{"formula": "calcium tungsten oxide", "sg": "I4_1/a", "xc": "G0W0@r²SCAN", "calculated minimum direct gap minus fundamental gap from G0W0, excluding exciton binding [eV]": 0.00}